[rev-vdW-DF2] CH3NH/CoSi(100) with mixed Co/Si termination (remark: this method missed its lab check): formation energy (against CH4(g), NH3(g) and H2(g)) = -0.12 eV